{"formula": "amorphous InGaZnO4", "case": "H atom (of a hydroxyl; nearest O at 0.978 and 2.00 Å; its O has Zn at 1.99 Å (which has 4 O), In at 2.18 Å (6 O), Zn at 2.31 Å (5 O)) at interstitial H (charge +1; as a hydroxyl; nearest metals Zn at 2.3 Å, In at 2.5 Å, Zn at 2.6 Å, Ga at 2.6 Å and Zn at 2.8 Å)", "xc": "LAK on r2SCAN geometries", "remark": "such values missed their lab check, which had only other elements; a learned potential made the glass", "quadrupole coupling C_Q of ²H [MHz]": 0.253, "field-gradient asymmetry η": 0.06}